## tungsten molybdenum sulfide W<sub>2</sub>MoS<sub>6</sub> (Cm), neutral O at an interstitial site, 27-atom simulation cell
PBE+D3(BJ) results
largest shift of a host atom: 0.803 Å

## YScInN3 (P3m1), neutral N interstitial, 24-atom cell
PBEsol results
largest shift of a host atom: 0.586 Å

## 2H-chromium diselenide, neutral B at an interstitial site, biaxially strained by +1% in the (0001) plane, cell of 24 atoms
rev-vdW-DF2 results
largest shift of a host atom: 0.293 Å

## silver antimonide Ag<sub>3</sub>Sb (Pmmn), neutral native Ag interstitial, 32-atom simulation cell
PBE results
largest shift of a host atom: 1.209 Å

## InGaNAs (R3m), neutral vacant Ga site, 28-atom simulation cell
PBEsol results
largest shift of a host atom: 0.483 Å

## NbW<sub>3</sub>S<sub>2</sub>Se<sub>6</sub> (P1), neutral O at an interstitial site, 24-atom simulation cell
PBE+D3(BJ) results
largest shift of a host atom: 0.109 Å

## cinnabar-type mercuric telluride, neutral native Hg interstitial, biaxially strained by +2.25% in the (0001) plane, cell of 24 atoms
PBEsol results
largest shift of a host atom: 1.504 Å

## magnesium metal (Fm-3m), neutral native Mg interstitial, 27-atom simulation cell
PBEsol results
largest shift of a host atom: 0.395 Å

## magnesium indium aluminum oxide MgInAlO<sub>4</sub> (R3m), neutral native Al interstitial, 28-atom simulation cell
PBE results
largest shift of a host atom: 0.886 Å

## KSrNbPO<sub>6</sub> (F-43m), neutral H at an interstitial site, 40-atom simulation cell
r2SCAN results
largest shift of a host atom: 0.378 Å

## Sn2SSe3 (Pm), neutral Se interstitial, 24-atom cell
PBE+D3(BJ) results
largest shift of a host atom: 0.606 Å

## titanium platinum germanide TiPtGe (R3m), neutral O at an interstitial site, biaxially strained by -0.5% in the (111) plane, cell of 24 atoms
PBEsol results
largest shift of a host atom: 0.490 Å